- SiC (carborundum) [#58]: HSEsol calculated band gap 3.13 eV; vs observed: SiC (phase not stated): band gap = 2.9 eV